Q: What does GGA-PBEsol give for GaMo3 [Pm-3n, #223] (fixed Mn3Ga cell)?
A: The mean nearest-neighbor separation is 2.296 Å and the avg. NN distance at the Mo site (14 neighbors) is 2.591 Å.

Task: estimate the GGA-PBE result for CuNaO [Cmme, #67] (fixed AgCuO cell).
Answer: ⟨ε∞⟩ 4.356

Task: estimate the GGA-PBEsol result for ordered Hf1.5Zr1.5O [C2, #5].
Answer: ΔEf -1.48 eV per atom

Task: estimate the MACE-MPA-0 (machine-learned potential) result for Ga3Te4 [Fd-3m, #227].
Answer: cell volume per atom 29.3 Å^3/atom

Q: What does GGA-PBEsol give for Pb2Si3CGe4 [R3m] (at 3 GPa)?
A: The a-axis length is 3.864 Å, the cell parameter along the c axis is 49.64 Å, the crystallographic density Dx is 6.218 g cm⁻³, the mean nearest-neighbor separation is 2.300 Å, the smallest first-neighbour distance of germanium is 2.342 Å and the distance from germanium to the furthest atom in its first coordination sphere is 2.604 Å.

Q: What does optB88-vdW give for NbScPS2 [R3m, #160] ((0001)-plane biaxial strain: -0.5%)?
A: The cell volume per atom is 19.6 Å^3/atom.

Q: What does rev-vdW-DF2 give for AlBP2 [C2/m, #12]?
A: The a-axis length is 24.07 Å, the unit-cell edge length b is 3.379 Å, the cell parameter along the c axis is 6.028 Å, the crystallographic density Dx is 2.738 g cm⁻³, the mean nearest-neighbor separation is 2.036 Å and the ∠(a, c) of the conventional cell is 99.27 °.

Q: What does HSE06@PBE give for a sheet of Bi3Sb3SeS2Te6 (-1.6% biaxial strain in its plane)?
A: The calculated Eg^dir is 1.388 eV.

Task: estimate the GGA-PBEsol result for Co3Ge2S2 [R-3m, #166] ([0001] axis strained uniaxially by +1.2%).
Answer: calculated band gap 0.00 eV

Q: What does GFN1-xTB (tight binding) give for SnSi3 [Pmn21] (+5.4% shear strain between [010] and [100])?
A: The ΔE vs. the undeformed cell is 4.707 meV per atom and the shear stress τ is 1.141 GPa.

Q: What does GGA-PBE give for Al6Cu2NiMn3 [P2/m, #10] (at a pressure of 4.5 GPa)?
A: The density of states within about 0.4 eV of the Fermi energy is 0.457 states/eV per atom, the spin polarization near the Fermi level is -20.44 % and the max. atomic spin moment ms is 2.062 μB.

Task: estimate the GGA-PBEsol result for Au3AgO2 [R-3m, #166].
Answer: a-axis length 5.997 Å, cell parameter along the c axis 9.975 Å, crystallographic density Dx 11.72 g cm⁻³, mean nearest-neighbor separation 2.066 Å, smallest first-neighbour distance of silver 2.277 Å and distance from silver to the furthest atom in its first coordination sphere 2.277 Å

Task: estimate the WC result for Zr2SrBa3O8 [Amm2, #38] ([001] axis strained uniaxially by +3%) (remark: doubtful).
Answer: harmonic average of the effective mass of holes over crystal directions 1.496 m0

Task: estimate the MACE-MPA-0+D3(BJ) (machine-learned potential) result for ordered InSb0.75P0.25 [P-43m, #215] (remark: without LO-TO splitting).
Answer: maximum zone-center phonon frequency (no LO-TO splitting) 288 cm^-1

Q: What does RPBE give for SnMnCu2S4 [I-42m, #121] (fixed Cu2MnSnSe4 cell)?
A: The calculated band gap is 0.00 eV.
When unstrained SnMnCu2S4 (stannite, I-42m) is measured, the band gap is 1.59 eV (direct).

Q: What does PBEsol+D3 give for Rb2Mg2SbBi [P4mm]?
A: The harmonic average of the effective mass of holes over crystal directions is 0.434 m0.